Task: estimate the r²SCAN result for the (11-26) face of Fe7Mo2Ti4 (space group R-3m, rhombohedral).
Answer: work function 4.05 eV

Q: What does r²SCAN give for the (211) face of Mo2TiSi (space group P42/mmc, tetragonal)?
A: The work function is 3.89 eV.